Simulation summary

- bare Mo(110) slab, surface Mo atom (bonded to 10 Mo, and to N of the adsorbate; level with the adsorbate-free surface's top heavy atom; one of 2 alike) beside intact adsorbed NO, at a coverage of 0.89/nm²: r²SCAN+rVV10 d_min(Mo–Mo) 2.67 angstrom, longest Mo-Mo bond distance 3.29 angstrom, Mo–N bond length to the adsorbate 1.98 angstrom